[r2SCAN] trigonal TaBe4C3 (space group P3m1): formation energy from the elements = -0.33 eV per atom
[HSE06] monoclinic Cs3AuO3 (space group C2/m): formation energy from the elements = -0.86 eV per atom
[r2SCAN] Mn2Pt5Zn (space group P4/mmm): formation energy from the elements = -0.56 eV per atom
[r²SCAN+rVV10] hexagonal CsLuSe2 (space group P63/mmc): formation energy from the elements = -1.97 eV per atom
[PBEsol] La13Rh4Sb9Te4 (space group R3): formation energy from the elements = -1.23 eV per atom
[r²SCAN+rVV10] orthorhombic SrCaSnS4 (space group Ama2): formation energy from the elements = -1.61 eV per atom
[r2SCAN] tetragonal Ta3FeC3 (space group P4/nmm): formation energy from the elements = -0.58 eV per atom
[rev-vdW-DF2] CuSiO3 (space group C2/c): formation energy from the elements = -1.88 eV per atom
[r2SCAN] monoclinic Ni4GaSi (space group P21/m): formation energy from the elements = -0.44 eV per atom
[r²SCAN0] tetragonal BeClF (space group I-4): formation energy from the elements = -2.62 eV per atom
[r2SCAN] beta-AgGaO2: formation energy from the elements = -1.33 eV per atom
[r2SCAN] trigonal KAlSi3O8 (space group P3): formation energy from the elements = -3.02 eV per atom [measured: K2Al2Si6O16 (high-temperature sanidine, C2/m): formation enthalpy -1891.2 kcal/mol (298 K)]